First-principles data

β-gallium sesquioxide, Ga-site Be, tetrahedrally coordinated Ga site, charge state -1 by r²SCAN → Be–O distance to the 2 nearest O neighbors 1.65 Å, radial force constant kr between Be and each of its 2 nearest O neighbours 4.3 eV/Å², interatomic distance r(Be–O) to the 3rd closest O atom 1.68 Å, Be–O bond-stretching force constant k (3rd closest O atom) 3.0 eV/Å², d(Be–O) for the 4th nearest O atom 1.84 Å, Be–O stretching force constant for the 4th nearest O atom -1.5 eV/Å²
amorphous InGaZnO4 generated with a cooling rate of 3 K/ps, O atom (bonded to 2 In and 1 Ga at 1.97 to 2.10 Å), melt-quench model no. 3, without defects by r2SCAN with semicore states (remark: such values missed their lab check; a learned potential made the glass) → ¹⁷O quadrupole coupling constant (C_Q) 4.43 MHz
F-for-O substitution in amorphous Ga-Zn oxide with 1 Ga to every 5 Zn, oxygen site, original nearest neighbors: Ga 1.87 Å, Zn 2.02 Å, Zn 2.03 Å, Zn 2.12 Å by DD-PBE0 (remark: a learned potential made the glass; not checked against measurements; one site in one model; the ion has left its site, so it's more like an interstitial near a neutral vacancy) → (+1/-1) charge transition level below the CBM 0.07 eV
vacuum-separated ZrO2 (112) slab containing 8 cation planes and constructed from the tetragonal structure (space group P42/nmc), reference cell for hkl: 3.6 × 3.6 × 5.2 Å, adsorbate loading per face: 3 H2O per 37 Å² by one-shot HSE06 on r2SCAN+rVV10 orbitals and geometries (remark: this method missed its lab check; it may have no barrier to the lower form; some molecules are loosely bound and turn easily; sensitive to the arrangement of H; only metastable; the k-mesh can miss a band edge) → ionisation energy from the bulk band edge (mean of both faces) 7.96 eV